First-principles data

Ge(111), with one Br on each top Ge atom, etch step (*Ge)3GeBr + HF(g) → (*Ge)2GeBrF + *GeH (HF breaking the Ge-Ge back bond), 1.25 nm² cell / rev-vdW-DF2//r²SCAN+rVV10 (remark: r2SCAN+rVV10 missed its lab check on barriers; a higher saddle may lie on the way; other bonds change too; the product probably lies well above its usual form) / reverse barrier: 0.80 eV
a-GaZnO (Ga:Zn = 5:1), O atom (bonded to 2 Ga and 1 Zn; 2.93 Å from the defect) at interstitial H (charge -1; as H on metal; nearest metals Zn at 1.7 Å, Ga at 1.7 Å, Zn at 2.5 Å, Ga at 2.9 Å and Ga at 3.1 Å) / HSE06 on r²SCAN geometries (remark: such values missed their lab check; a learned potential made the glass; usually not the lowest form at this charge) / quadrupole coupling C_Q of ¹⁷O: 5.41 MHz
m-ZrO2, Ga_Zr, charge +2, spin 3/2, about C1 symmetry, nucleus: O with 1 Ga at 2.17 Å and 2 Zr at 2.29 to 2.36 Å, with the most spin / DD-PBE0 on HSE06 geometries (remark: a lower, rearranged state exists) / isotropic ¹⁷O hyperfine coupling a: -16.0 MHz / axial ¹⁷O hyperfine coupling b (A∥ = a + 2b): -41.8 MHz / quadrupole coupling eQVzz/h of ¹⁷O: -13.7 MHz / net spin on the atom (in its Voronoi cell): 0.913 electrons
α-cristobalite SiO2(101) with 4.9 single silanols per nm², C atom (in C4H12NO3Si; bonded to 3 H and C; C-C 1.51 Å) of the adsorbed product of the step O-SiH2(NEt2)* + O3 → O-SiH2(NEtCHMe-OOOH)* (earlier: SiH2(NEt2)2 binds at O-H and loses NEt2 as HNEt2), coverage 0.61 per nm² / HSE06 ΔSCF on r²SCAN+rVV10 geometries (remark: not checked against measurements; the product may have lower forms) / core-level C 1s binding-energy shift (relative to C bonded to 3 H and C in gaseous SiH2(NEt2)2): 0.65 eV
Hf0.5Zr0.5O2 in the tetragonal P42/nmc phase with 6.25% magnesium and 6.25% tungsten substitution on the cation sublattice, fully relaxed Hf14Zr14Mg2W2O64 supercell, one special quasi-random structure / HSE06 on r²SCAN+rVV10 geometries (remark: not checked against measurements; the tetragonal cell is distorted, and is tetragonal only on average) / theoretical band gap (counting any defect levels): 4.38 eV
1.4×10²¹ cm⁻³ C-doped GaAlAs2 (P-4m2 host, Al-site dopant fraction 12.5%), neutral dopants arranged periodically in an ordered alloy, fixed undoped r2SCAN cell, without spin-orbit interaction / TASK on r²SCAN geometries (remark: not checked against measurements) / theoretical mean energy of the minority-spin impurity band in the gap (above the valence band edge): 1.63 eV / theoretical bottom of the minority-spin impurity band in the gap (above the valence band edge): 1.18 eV / theoretical top of the minority-spin impurity band in the gap (above the valence band edge): 1.79 eV / filling of the minority-spin impurity band in the gap: 13 % / share on C of the minority-spin impurity band in the gap: 22 % / share on C's neighbors of the minority-spin impurity band in the gap: 39 %
Co substituting for Al at the coincidence interface of RuAl(110) with Si-terminated 3C-SiC(111), 1 solute per 1.64 nm², 13:20 surface unit cell match, twist angle 16.1°, SiC strain 0.8% and -1.3% / r2SCAN meta-GGA (remark: this method missed its lab check; an idealized interface, with no sites tried inside the SiC; includes a transfer of charge that parted faces wouldn't have) / Rice-Wang change in the work of separation per solute atom (negative if embrittling) (solute on the SiC fracture surface): 2.29 eV / change in the work of separation per area (solute on the SiC fracture surface): 0.22 J/m²
Ag5 cluster adsorbed on clean RuO2(110), without surface reaction / DFT (PBEsol) (remark: the same calculation in r2SCAN+rVV10 missed its lab check; the slab's magnetism may be an artefact) / energy of the heaped or upright form less the flat-lying form: -0.29 eV